Task: estimate the rev-vdW-DF2 on r2SCAN+rVV10 geometries result for lone Ru atom on a substrate-free h-BN monolayer having a single vacancy at an N site (remark: the same calculation in r2SCAN+rVV10 missed its lab check).
Answer: binding energy at the most stable site, relative to the free atom (positive = bound) 6.46 eV, energy at the penetration transition state, referenced to the free atom -2.56 eV, energy at the global minimum site vs. adatom on the pristine sheet -5.31 eV and energy difference between the penetration transition state and an adatom on the pristine sheet, positive if the transition state is higher -1.41 eV

Task: estimate the PBE0-D3(BJ)//ωB97X-D3(BJ) result for electron-impact ion-pair formation from gas-phase Ti(OH)4 yielding Ti(OH)3⁺ and OH⁻ (remark: not checked against measurements).
Answer: thermochemical threshold at 0 K 10.15 eV